Simulation summary

(100)-oriented C6H7BrN2O3Pb surface in P2_1/c, No. 14, terminated by Br over H by r²SCAN+rVV10 → specific surface energy 0.21 J/m2
(010)-oriented La5Ge2C2 surface in Pbam, No. 55, terminated by La over Ge by DFT-r2SCAN → specific surface energy 0.92 J/m2
(001)-oriented AgGeSeS2 surface in C2/m, No. 12, terminated by S over Ge by r²SCAN+rVV10 → specific surface energy 0.15 J/m2
Mn3Si in Pmmn, (010) surface, ending in half a plane of MnSi over 2 Mn by DFT-r2SCAN → specific surface energy 1.82 J/m2
KF·2H2O in Pmc21, (010) surface, ending in FH2 over H by r²SCAN+rVV10 → specific surface energy 0.39 J/m2
Sr4BiPO in I4mm, (110) surface, ending in half a plane of Sr over Sr2BiPO by r²SCAN+rVV10 → specific surface energy 0.71 J/m2
Ba2NbO4 (barium niobium oxide) in I4/mmm, No. 139, (001) surface plane, terminated by O over Ba by DFT-r2SCAN → specific surface energy 0.49 J/m2
(10-10)-oriented intermetallic Ru5Pt surface in P-62m, No. 189, terminated by a half layer of RuPt over 2 Ru by DFT-r2SCAN → specific surface energy 3.29 J/m2
BaCr2As2 (barium chromium arsenide) in I4/mmm, No. 139, (001) surface plane, terminated by a half layer of Ba over As by DFT-r2SCAN → specific surface energy 0.71 J/m2
LaVGe3 (lanthanum vanadium germanide) in P6_3/mmc, No. 194, (0001) surface plane, terminated by a half layer of V over LaGe3 by DFT-r2SCAN → specific surface energy 1.30 J/m2
(111)-oriented Mg2Ge3O8 surface in C2/m, No. 12, terminated by O over GeO by DFT-r2SCAN → specific surface energy 1.03 J/m2
Mn2Ga2Ge (manganese gallium germanide) in C2/m, No. 12, (201) surface plane, terminated by Ga over Mn by DFT-r2SCAN → specific surface energy 1.02 J/m2
LaB3O6 in C2/c, (10-1) surface, ending in 2 O over B by DFT-r2SCAN → specific surface energy 0.50 J/m2
Mg4Rh3Cu in I4/mmm, (101) surface, ending in half a plane of Cu over Mg by DFT-r2SCAN → specific surface energy 1.64 J/m2
(0001)-oriented intermetallic Ca2MnPt3 surface in R-3m, No. 166, terminated by a half layer of Mn over Ca by DFT-r2SCAN → specific surface energy 1.27 J/m2
(20-1)-oriented PtGeSeS2 surface in C2/m, No. 12, terminated by Se over Pt by r²SCAN+rVV10 → specific surface energy 0.19 J/m2
CaMg4Ag in Pmma, (001) surface, ending in Ca over 2 Mg by DFT-r2SCAN → specific surface energy 0.70 J/m2
BaAl4O7 (barium aluminum oxide) in Pmn2_1, No. 31, (100) surface plane, terminated by a half layer of BaO over Al by DFT-r2SCAN → specific surface energy 1.50 J/m2
Cu2NiMn3O8 (copper nickel manganese oxide) in R-3m, No. 166, (10-11) surface plane, terminated by a half layer of Mn over Cu by DFT-r2SCAN → specific surface energy 1.40 J/m2
(111)-oriented intermetallic ScMnRh2 surface in P4/mmm, No. 123, terminated by ScMnRh2 over ScMnRh2 by DFT-r2SCAN → specific surface energy 1.95 J/m2
CuRu2O6 (copper ruthenium oxide) in P4_2/mnm, No. 136, (100) surface plane, terminated by 3 O over CuRu2 by DFT-r2SCAN → specific surface energy 1.14 J/m2
GaIrO4 in I41md, (110) surface, ending in 2 O over GaIr by DFT-r2SCAN → specific surface energy 1.65 J/m2
KZn(HPO4)(H2PO4)·H2O in P-1, (001) surface, ending in H over H2O2 by DFT-r2SCAN → specific surface energy 0.25 J/m2
Ti6N5 (titanium nitride) in C2/m, No. 12, (10-1) surface plane, terminated by Ti over Ti4N5 by DFT-r2SCAN → specific surface energy 1.69 J/m2